Simulation summary

ωB97X-D3(BJ) run on gaseous Ti(SH)2⁺, doublet, cation of: bis(sulfanyl)titanium finished: center–ligand internuclear distance R(Ti–S) = 2.218 Å, S–Ti–S valence angle = 116 °
ωB97X-D3(BJ) run on gaseous Ti(SH)4, name: tetrakis(sulfanyl)titanium finished: center–ligand internuclear distance R(Ti–S) = 2.255 Å, narrowest S–Ti–S angle = 108 °, widest angle at titanium between two Ti–S bonds = 111 °